[r2SCAN] Ir₂Ni (Cmmm, #65) (remark: doubtful: it includes the strain energy of another functional's geometry): ΔE relative to the I4/mmm configuration = 22.25 meV per atom
[vdW-DF-cx] Ca₄BiTe₂Br (Cmme, #67) (remark: doubtful: it includes the strain energy of another functional's geometry): ΔE relative to the I4/mmm configuration = 16.69 meV per atom
[EAM (force field)] NiAu₂ (Cmmm, #65), Amm2 order (remark: doubtful: it relaxed to a cell whose proportions differ from the given one's by over 8%): ΔE relative to the I4/mmm configuration = 5.112 meV per atom
[r2SCAN] CdSn₂S₃ (Cmcm, #63) (remark: doubtful: it includes the strain energy of another functional's geometry): ΔE relative to the I4/mmm configuration = 5.329 meV per atom
[HSE06] Sc₄BiSe₃ (P2/c, #13) (remark: doubtful: it includes the strain energy of another functional's geometry): ΔE relative to the I4/mmm configuration = -25.35 meV per atom
[LDA] Ti₂Ag (Cmmm, #65) (remark: doubtful: it includes the strain energy of another functional's geometry): ΔE relative to the I4/mmm configuration = 146.3 meV per atom
[r²SCAN+SOC] Ba₄Rh₂AgAuN₂ (P4/mmm, #123), P4/mmm order with 100% unlike pairs (remark: doubtful: it includes the strain energy of another functional's geometry): ΔE relative to the I4/mmm configuration = 0.021 meV per atom